Ca2Sc2Ge2O in #139
functional: r²SCAN
elastic shear modulus: 55.0 GPa
elastic modulus: 132 GPa
Poisson ratio (ν): 0.20
D_calc: 3.82 g/cm³
inverse volume compressibility: 72.3 GPa
AU: 0.29

La2Be2SiO7 in #113
functional: r²SCAN
Eg (r2SCAN, no SOC): 5.33 eV

Sr2Cu(AsO4)2 in #12
functional: r²SCAN
hole band mass in a direction inclined at 4° to [100]: 5.9 mₑ
hole eff. mass (b direction): 17 mₑ
hole effective mass at 4 degrees from the direction perpendicular to the ab plane: 44 mₑ

Ti3Ni3PdAs4 in Pm
functional: r²SCAN
volume: 15.0 Å³/atom

Rb3NpGe2O8 in #12
functional: r²SCAN+U
number of electrons in occupied 4s states per Ge atom: 0.5
VBM-referenced center of mass of the occupied Ge 4s partial DOS: -6.98 eV
number of electrons in occupied 4p states per Ge atom: 1.0
VBM-referenced center of mass of the occupied Ge 4p partial DOS: -4.00 eV
number of electrons in occupied 2p states per O atom: 4.9
VBM-referenced center of mass of the occupied O 2p partial DOS: -2.42 eV

MnCu4Zn in #12
functional: r²SCAN
max. atomic-sphere spin moment ms: 3.80 Bohr magnetons

La2Si2O7 in C2/m
functional: r²SCAN
density-of-states mass of conduction electrons: 0.72 mₑ
NC (300 K): 1.5e+19 per cm³
gap to the next-higher conduction band: 0.32 eV
effective mass (holes): 2.7 mₑ
density-of-states mass md* for holes: 3.7 mₑ
effective density of states for holes at T = 300 K: 1.8e+20 per cm³

Li2CeScSe4 in #10
functional: r²SCAN
electron band mass: 0.70 mₑ